DFT results

* clean (101̄0) surface of AlN, surface N atom (bonded to 2 Al, and to C of the adsorbate; 0.1 Å above the adsorbate-free surface's top heavy atom) beside reacted CF2 (split into CF (on Al and N) and F (on Al)), areal coverage of 1.08 per square nanometer: r²SCAN+rVV10 (remark: other products may be lower) shortest bond length N-Al 1.91 Å, longest bond length N-Al 1.92 Å, bond length N-C (to the adsorbate) 1.28 Å